First-principles data

According to r2SCAN with HSE06 band edges, chromium incorporated on the aluminum sublattice in aluminum nitride in No. 136 has an emission width at 300 K (hole capture at charge 0) of 0.63 eV.
At the r2SCAN with HSE06 band edges level, samarium incorporated on the strontium sublattice in strontium aluminum fluoride in No. 14 (site 4e at 0.18 0.22 0.36) shows an emission width at 300 K (hole capture at charge 0) of 0.80 eV.
At the r2SCAN with HSE06 band edges level, N on O's site in KPO3 in P21/c (site 4e at 0.16 0.04 0.14) shows an emission width at 300 K (electron capture at charge 0) of 0.81 eV.
At the DD-RSH-CAM level, iron incorporated on the carbon sublattice in 4H-silicon carbide (site 2a at 0 0 0.19) shows an emission width at 300 K (electron capture at charge +2) of 0.41 eV.